DFT results

1. hafnium zirconium oxide HfZrO4 (Pc), Sc-on-Hf substitution complexed with a Ta-on-Hf substitution (Sc_Hf–Ta_Hf), polar orthorhombic phase, Hf and Zr in alternate (001) planes, charge -1, spin 1/2, about C1 symmetry: PBEsol on HSE06 geometries net spin on all the Hf atoms 0.03 electrons, net spin on all the O atoms 0.25 electrons, net spin on all the Sc atoms 0.00 electrons, net spin on all the Ta atoms 0.54 electrons, net spin on all the Zr atoms 0.17 electrons
2. o-HfO2 (Pca2_1), Si-on-Hf substitution complexed with an O monovacancy (Si_Hf–V_O), charge -3, spin 1/2, on the O site with 3 Hf at a mean 2.10 Å, about C1 symmetry: DD-PBE0 on HSE06 geometries (remark: the electron may be partly the host's own) net spin on all the Hf atoms 0.48 electrons, net spin on all the O atoms 0.26 electrons, net spin on all the Si atoms 0.27 electrons
3. hexagonal La2O3, Hf-on-La substitution complexed with a Hf-on-La substitution (Hf_La–Hf_La), charge +1, spin 1/2, about C1 symmetry: DD-PBE0 on HSE06 geometries (remark: this charge is never the stable one) net spin on all the Hf atoms 0.13 electrons, net spin on all the La atoms 0.41 electrons, net spin on all the O atoms 0.46 electrons
4. alpha-quartz SiO2, Hf-on-Si substitution complexed with a Zr-on-Si substitution (Hf_Si–Zr_Si), charge -1, spin 1/2, about C1 symmetry: DFT-HSE06 (remark: a lower, rearranged state exists) net spin on all the Hf atoms 0.22 electrons, net spin on all the O atoms 0.32 electrons, net spin on all the Si atoms 0.01 electrons, net spin on all the Zr atoms 0.45 electrons
5. cubic Y2O3 (Ia-3), Hf on Y's site next to Hf on Y's site, charge -1, spin 1/2, on the Y site with 6 O at a mean 2.28 Å and the Y site with 6 O at a mean 2.28 Å, about C1 symmetry: r2SCAN on HSE06 geometries net spin on all the Hf atoms 0.01 electrons, net spin on all the O atoms 0.37 electrons, net spin on all the Y atoms 0.62 electrons
6. MgO (Fm-3m), Hf on Mg's site, charge +1, spin 1/2, about D4h symmetry: DD-PBE0 on HSE06 geometries net spin on all the Hf atoms 0.65 electrons, net spin on all the Mg atoms 0.06 electrons, net spin on all the O atoms 0.28 electrons
7. hafnon (HfSiO4), Mn-on-Hf substitution (Mn_Hf), charge +2, spin 5/2, about Cs symmetry: DD-PBE0 on HSE06 geometries net spin on all the Hf atoms -0.01 electrons, net spin on all the Mn atoms 3.04 electrons, net spin on all the O atoms 1.98 electrons, net spin on all the Si atoms -0.01 electrons
8. beta-Si3N4, Hf-on-Si substitution complexed with a N monovacancy (Hf_Si–V_N), charge -2, spin 1/2, on the N site with 3 Si at a mean 1.74 Å, about Cs symmetry: DFT-HSE06 net spin on all the Hf atoms 0.46 electrons, net spin on all the N atoms 0.24 electrons, net spin on all the Si atoms 0.30 electrons